Hf5Zr3N8 (P2/m), -2.25% biaxial strain in the (001) plane; MACE-MPA-0 (machine-learned potential); V/N: 11.6 Å^3/atom